Calculated properties

When Vac_Si[0] in trinickel silicide in No. 123 (32-atom simulation cell, +2% equibiaxial strain parallel to (001)) is calculated with DFT (PBEsol), the net μ_spin per cell is 0.484 μ_B and the largest atomic spin magnetic moment is 0.024 μ_B.
When Bi_Se in InGaSeTe in No. 187 (12.5% Bi-doped) is calculated with PBE+D3(BJ) (remark: doubtful: the moment doesn't fit the electron count, so bands are partly filled on this k-mesh), the net μ_spin per cell is 0.771 μ_B and the largest atomic spin magnetic moment is 0.075 μ_B.
We ran DFT (LDA) on As_S in magnesium indium sulfide in No. 141 (sublattice concentration 1/16) (remark: doubtful) and found that its net μ_spin per cell is 0.221 μ_B and its largest atomic spin magnetic moment is 0.054 μ_B.
We ran DFT (PBE) on N substituting for O (site 5 of 8) in SiO2 in P1 (6.25% N) and found that its net μ_spin per cell is 1 μ_B and its largest atomic spin magnetic moment is 0.805 μ_B.
When Ni_Zn (site 1 of 2) in MgZn2O3 in No. 156 (25% Ni-doped) is calculated with DFT (PBE), the net μ_spin per cell is 2 μ_B and the largest atomic spin magnetic moment is 1.472 μ_B.
We ran DFT (LDA) on Pb substituting for Sc in ScZnInO4 in R3m (1 in 4) (remark: doubtful) and found that its net μ_spin per cell is 0.117 μ_B and its largest atomic spin magnetic moment is 0.050 μ_B.
When Sb_Si (site 1 of 2) in ScSi2TaO8 in No. 119 (sublattice concentration 1/6) is calculated with DFT (LDA) (remark: doubtful), the net μ_spin per cell is 0.000 μ_B and the largest atomic spin magnetic moment is 0.000 μ_B.
When Bi substituting for Ge in Ge3Si3N8 in P-6 (1 in 6) is calculated with revPBE (remark: doubtful), the net μ_spin per cell is 0.333 μ_B and the largest atomic spin magnetic moment is 0.077 μ_B.